DFT results

compound	case	functional	remark	¹⁷O NMR quadrupolar coupling parameter C_Q [MHz]
a-InGaZnO4 (cooling rate 3 K/ps)	O atom (bonded to 1 In, 2 Ga and 1 Zn; 3.68 Å from the defect) at interstitial H (charge +1; as a hydroxyl; nearest metals In at 2.6 Å, Zn at 2.6 Å, In at 2.6 Å, Ga at 2.7 Å and Zn at 2.9 Å)	HSE06 on r²SCAN geometries	such values missed their lab check; a learned potential made the glass; includes a lasting rearrangement of the glass; the sign means little, as η is near 1	-2.98